Computed values

monolayer of SnS-type SiGeS2 whose upper sublayer holds Si and S and whose lower sublayer holds Ge and S, initialized with a polar distortion and relaxed by DFT (r2SCAN) (remark: not checked against measurements; another form is lower than the polar one) -> a_armchair 4.773 Å, zigzag lattice constant 3.419 Å, vertical distance between the topmost and bottommost atoms 2.56 Å, metal off-centring along the armchair axis 0.823 Å, electric potential of the vacuum above relative to the vacuum below -0.686 V
1L SnGeSSe (SnS-type, top Ge/S, bottom Sn/Se), initialized with a polar distortion and relaxed by r²SCAN+rVV10 (remark: not checked against measurements) -> a_armchair 4.688 Å, zigzag lattice constant 3.807 Å, vertical distance between the topmost and bottommost atoms 2.80 Å, metal off-centring along the armchair axis 0.604 Å, in-plane polarization P_2D 452 pC/m, electric potential of the vacuum above relative to the vacuum below -0.405 V